{"compound": "Ti2CN", "space_group": "R-3m", "method": "DFT-PBEsol", "near-Fermi-level density of states (DOS, window half-width ≈ 0.2 eV) [states/eV per atom]": 0.324, "average electron speed at the Fermi level [10⁵ m/s]": 6.104}
{"compound": "hexagonal Ni3Sn", "method": "DFT (LDA)", "remark": "doubtful", "near-Fermi-level density of states (DOS, window half-width ≈ 0.2 eV) [states/eV per atom]": 0.532}
{"compound": "InBP2", "space_group": "R3m", "method": "DFT-PBEsol", "volume [Å^3/atom]": 17.9}
{"compound": "PbSb2O6-type calcium metaantimonate", "system": "(11-20) surface plane, d_slab = 7.9 Å", "method": "PBE+D4", "remark": "doubtful: it includes the strain energy of another functional's geometry", "E_surf [J/m2]": 1.48}
{"compound": "Ir2Se3 (iridium sesquiselenide)", "space_group": "Pbcn", "method": "LAK", "calculated direct band gap [eV]": 0.555}
{"compound": "Pd4GeSi", "space_group": "C2/m", "system": "(1 0 0) surface plane, d_slab = 6.6 Å", "method": "DFT-PBEsol", "E_surf [J/m2]": 1.10}
{"compound": "rocksalt zinc monoxide", "system": "(0 0 1) surface plane, d_slab = 8.7 Å", "method": "HSE06@PBE", "electron affinity (EA) [eV]": 4.27, "measured": "ZnO (P63mc): electron affinity = 4.17 eV (from conduction band minimum versus vacuum)"}
{"compound": "ScTaGa2Si2", "space_group": "C2", "system": "(1 0 0) surface plane, d_slab = 6.7 Å", "method": "DFT-PBE", "remark": "doubtful: the cell's symmetry or starting geometry may have kept it from a lower structure", "⟨d_NN⟩ [Å]": 2.615, "film thickness measured between the outermost atomic centers [Å]": 4.773, "closest atom–atom distance [Å]": 2.492}
{"compound": "TaVO5", "space_group": "Pmn21", "system": "(1 0 0) surface plane, d_slab = 9.4 Å", "method": "DFT-PBE", "electron affinity (EA) [eV]": 4.93}
{"compound": "Al3As2PO12", "space_group": "C2", "method": "revPBE+D3(BJ)", "remark": "doubtful", "harmonic average of the effective mass of holes over crystal directions [m₀]": 9.274}
{"compound": "ZrCo2", "space_group": "Fd-3m", "method": "DFT-PBEsol", "near-Fermi-level density of states (DOS, window half-width ≈ 0.4 eV) [states/eV per atom]": 1.241}
{"compound": "AuCuSn8", "space_group": "C222", "system": "(0 1 0) surface plane, d_slab = 11.6 Å", "method": "DFT-r2SCAN", "remark": "doubtful: it includes the strain energy of another functional's geometry", "E_surf [J/m2]": 0.39}
{"compound": "3R-niobium(IV) sulfide", "system": "freestanding sheet, number of layers: 2", "method": "rev-vdW-DF2", "⟨d_NN⟩ [Å]": 2.477, "z_max − z_min of the atomic positions [Å]": 9.185, "average layer-to-layer distance [Å]": 6.049}
{"compound": "WMoSe4", "space_group": "Pmma", "system": "phosphorus dopant on a selenium site (next to 2 Mo and 1 W), 1/16 substitution", "method": "PBE+D3(BJ)", "substitution energy [eV]": 1.17}
{"compound": "MoCrS4", "space_group": "P-6m2", "system": "neutral antisite chromium on the sulfur sublattice (next to 3 Cr), 24-atom cell, μ_i = μ_i(pure element)", "method": "MACE-MPA-0 (machine-learned potential)", "remark": "doubtful: it includes the strain energy of another functional's geometry", "formation energy [eV]": 2.39}
{"compound": "Al2B3As2P3", "space_group": "Cm", "method": "DFT-PBEsol", "E_mix (ref. Al2B3P5 and Al2B3As5, both Cm) [meV atom⁻¹]": 16.15}
{"compound": "GaAlAs2", "space_group": "Pmc21", "system": "(0 1 0) surface plane, d_slab = 6.9 Å", "method": "DFT-PBEsol", "⟨d_NN⟩ [Å]": 2.419, "film thickness measured between the outermost atomic centers [Å]": 5.180, "closest atom–atom distance [Å]": 2.384}
{"compound": "GaAlO3", "space_group": "R3c", "system": "(11-20) surface plane, d_slab = 9.8 Å", "method": "HSE06@PBE", "ionisation energy [eV]": 8.41}
{"compound": "PtSnSe", "space_group": "P213", "system": "(001) surface, 12.7 Å film", "method": "DFT-PBEsol", "ionisation energy [eV]": 5.14}
{"compound": "ZrTa2C3", "space_group": "P-3m1", "system": "neutral Zr vacancy, 24-atom cell", "method": "DFT (LDA)", "near-Fermi-level density of states (DOS, window half-width ≈ 0.4 eV) [states/eV per atom]": 0.264}
{"compound": "Sn2GeSi5", "space_group": "Cm", "system": "neutral Si interstitial, 32-atom cell", "method": "DFT-PBE", "calculated ε(lowest unoccupied) − ε(highest occupied) [eV]": 0.084}
{"compound": "Ba2FeNbO6 (barium ferroniobate)", "space_group": "P4/mmm", "system": "neutral oxygen vacancy defect (next to 1 Fe and 1 Nb), simulation box of 30 atoms", "method": "DFT-r2SCAN", "remark": "not the ground state", "near-Fermi-level density of states (DOS, window half-width ≈ 0.4 eV) [states/eV per atom]": 0.175, "spin polarization around the Fermi energy [%]": -48.94, "total spin magnetic moment of the cell [μ_B]": 12.59, "largest local magnetic moment (spin contribution) [μ_B]": 3.654}
{"compound": "TiAu", "system": "film with its surfaces parallel to the (110) planes, thickness ~7 Å, Pt replacing the outermost Au atoms", "method": "DFT-PBEsol", "magnetic moment [μB/atom]": 0.20}
{"compound": "ZrO2 (zirconium oxide)", "space_group": "C2/m", "system": "(1 0 0) surface plane, d_slab = 6.3 Å", "method": "revPBE", "remark": "doubtful: it includes the strain energy of another functional's geometry", "E_surf [J/m2]": 0.47, "measured": "ZrO2 (phase not stated): mean surface energy = 0.6 J/m²"}